HfO₂ (No. 29), complex formed by O-site F and O-site F (F_O–F_O), charge -1, spin 1/2, on the O site with 3 Hf at a mean 2.10 Å and the O site with 4 Hf at a mean 2.18 Å, about C1 symmetry, nucleus: O with 3 Hf at 2.02 to 2.18 Å, 2.18 Å from the atom with the most spin | PBEsol on HSE06 geometries (remark: this charge is never the stable one; the electron may be partly the host's own) | ¹⁷O Fermi contact term -10.8 MHz | uniaxial hyperfine constant b of the oxygen-17 nucleus (A∥ = a + 2b) -3.05 MHz | ¹⁷O quadrupole coupling constant 1.58 MHz | atomic spin population (Voronoi partitioning) 0.047 electrons
ordered Hf₀.₅Zr₀.₅O₂ (No. 7), complex formed by Hf-site Si and Zr-site Al (Si_Hf–Al_Zr), polar orthorhombic phase, Hf and Zr in alternate (001) planes, charge 0, spin 1/2, about C1 symmetry, nucleus: Hf with 7 O at 2.00 to 2.74 Å, 2.74 Å from the atom with the most spin | r²SCAN on HSE06 geometries (remark: a lower, rearranged state exists) | atomic spin population (Voronoi partitioning) -0.003 electrons